Within PBEsol + Boltzmann transport with a constant relaxation time, Y3AlC3 (Pmma) (r²SCAN geometry, b < a < c setting) (remark: the same calculation in r2SCAN missed its lab check on Hall coefficients for a constant mean free path; without dispersion, so weakly bound layers or chains may lie too far apart; the mean Hall coefficient's sign depends on the scattering that is assumed; so anisotropic that a polycrystal's value can lie far from the mean) is found to have a low-field ordinary Hall constant at 295 K for a field applied along the a direction (positive if hole-like) of -0.242 ×10⁻¹⁰ m³/C, an ordinary Hall coefficient R0 at 295 K in a weak field parallel to b (negative for electron-like carriers) of -7.30 ×10⁻¹⁰ m³/C, an initial slope dρ_H/dB of the ordinary Hall resistivity at 295 K for B ∥ c (negative if electron-like) of -0.037 ×10⁻¹⁰ m³/C and an orientationally averaged weak-field ordinary Hall coefficient at 295 K of -2.53 ×10⁻¹⁰ m³/C.

Within PBEsol + Boltzmann transport with a constant relaxation time, Zr5Sn4 (P63/mcm) (relaxed using the r2SCAN functional) (remark: the same calculation in r2SCAN missed its lab check on Hall coefficients for a constant mean free path; so anisotropic that a polycrystal's value can lie far from the mean) is found to have a low-field ordinary Hall constant at 295 K for a field applied along the a direction (positive if hole-like) of -0.228 ×10⁻¹⁰ m³/C, an initial slope dρ_H/dB of the ordinary Hall resistivity at 295 K for B ∥ c (negative if electron-like) of 9.59 ×10⁻¹⁰ m³/C and an orientationally averaged weak-field ordinary Hall coefficient at 295 K of 3.04 ×10⁻¹⁰ m³/C.

Ta3Be2 (P4/mbm) (relaxed using the r2SCAN functional) was studied in HSE06 + Boltzmann transport with a constant relaxation time (remark: the same calculation in r2SCAN missed its lab check on Hall coefficients for a constant mean free path), where its low-field ordinary Hall constant at 295 K for a field applied along the a direction (positive if hole-like) equals 0.308 ×10⁻¹⁰ m³/C, its initial slope dρ_H/dB of the ordinary Hall resistivity at 295 K for B ∥ c (negative if electron-like) equals 1.85 ×10⁻¹⁰ m³/C and its orientationally averaged weak-field ordinary Hall coefficient at 295 K equals 0.823 ×10⁻¹⁰ m³/C.

D019 Mg0.25Cd0.75 (relaxed using the r2SCAN functional) was studied in HSE06 + Boltzmann transport with a constant mean free path (remark: the same calculation in r2SCAN missed its lab check), where its low-field ordinary Hall constant at 295 K for a field applied along the a direction (positive if hole-like) equals 1.54 ×10⁻¹⁰ m³/C, its initial slope dρ_H/dB of the ordinary Hall resistivity at 295 K for B ∥ c (negative if electron-like) equals 0.533 ×10⁻¹⁰ m³/C and its orientationally averaged weak-field ordinary Hall coefficient at 295 K equals 1.20 ×10⁻¹⁰ m³/C.